Computed values

Within optB86b-vdW, Au4AgGa [Cmmm] is found to have a DOS within ~0.2 eV of E_F of 0.317 states/eV per atom.

Within mBEEF, the lutetium aluminum oxide Lu₃AlO [Pm3̄m] is found to have a DOS within ~0.2 eV of E_F of 0.664 states/eV per atom.